Computed values

When Al on Si's site next to Si on N's site in beta-Si3N4 [P63/m] (charge +1, spin 1/2, on the N site with 3 Si at a mean 1.73 Å, about C1 symmetry, nucleus: Al with 3 N at 1.77 to 1.79 Å and 1 Si at 2.49 Å, part of the defect, 2.49 Å from the atom with the most spin) is calculated with PBEsol on HSE06 geometries (remark: this charge is never the stable one; the isotropic part lacks core polarization), the isotropic ²⁷Al hyperfine coupling a is 3.21 MHz and the axial ²⁷Al hyperfine coupling b (A∥ = a + 2b) is 8.14 MHz.
When Fe_3 cluster on α-cristobalite SiO2(101) with 4.9 single silanols per nm² (unreacted with the surface) is calculated with rev-vdW-DF2 (remark: the same calculation in r2SCAN+rVV10 missed its lab check; may include a change of the surface itself; rests on an intact structure that is metastable against reacting with the surface), the energy of the heaped or upright form less the flat-lying form is -0.03 eV.
When an ordered monolayer of the amine C4H11N (R-NH2 → RNH2*, R = butyl) on bare tetragonal SrTiO3(001), SrO-ended (1-molecule cell, 3.3 molecules/nm²) is calculated with rev-vdW-DF2 (remark: this kind of calculation missed its lab check; such changes were mostly too negative), the change in work function on coating (the step in the vacuum level, with no band bending) is 0.10 eV.
We ran DFT-r2SCAN on an O atom (bonded to 3 Ga; 3.68 Å from the defect) at an O vacancy (charge +2; the missing O was bonded to 3 Ga; nearest metals Ga at 1.9 Å, Ga at 2.2 Å, Ga at 2.6 Å, In at 2.8 Å and Ga at 3.1 Å) in amorphous indium-gallium oxide (1:2 In:Ga) (remark: not checked against measurements; a learned potential made the glass; includes a lasting rearrangement of the glass; without the cell's charged background, about 0.2 eV higher per unit of positive charge; with the core hole its sign may differ) and found that its initial-state O 1s binding-energy shift (relative to its element's mean in the defect-free film) is 0.01 eV and its initial-state O 1s binding-energy shift (relative to the same atom without the defect) is 0.17 eV.
We ran DFT-PBEsol on vacancy-assisted diffusion of substitutional N on O sites in zircon-type ZrSiO4 (path: the lowest for long-range travel, charge -1) (remark: not checked against measurements) and found that its migration barrier is 3.61 eV.
We ran DFT-HSE06 on an O vacancy near the interface of HfO2/SiO2 on Si(110) (0.3 Å into the amorphous SiO2 from interface 2, the first interface of SiO2 with HfO2, at a site bonded to 1 Hf + 1 Si, Fermi level at the VBM of Si, against O2 molecules) (remark: one site in one model; includes a wider rearrangement of the stack; not checked against measurements) and found that its formation energy (charge +1) is 4.94 eV.
We ran LAK on r2SCAN geometries on an O atom (bonded to 2 In and 1 Ga; 1.74 Å from the defect) at interstitial H (charge -1; as a hydroxyl; nearest metals Ga at 2.4 Å, In at 2.4 Å, In at 2.5 Å, In at 2.7 Å and In at 3.5 Å) in amorphous indium-gallium oxide (3:1 In:Ga) (remark: such values missed their lab check; a learned potential made the glass; metals trap two of the electrons, and in HSE06 such forms are almost never as stable as charge +1; includes a lasting rearrangement of the glass) and found that its quadrupole coupling C_Q of ¹⁷O is 4.00 MHz.
When the (H_i–Y_Zr) defect complex in ordered Hf0.5Zr0.5O2 [Pc] (total spin moment of 1 μB in the -1 charge state and 0 μB in the -2 charge state, with a metastable structure in the -1 charge state) is calculated with r2SCAN + one-dimensional multiphonon theory with HSE06 coupling (remark: one charge is never the lowest (negative U); the host also self-traps holes; from an extrapolated curve; near or past the s-wave limit, so it only shows fast capture; depends on where the coupling is taken; such values missed their lab check badly, and real capture can be far faster), the direct multiphonon capture cross-section at 300 K (hole capture at charge -2) is 1.2e-12 cm².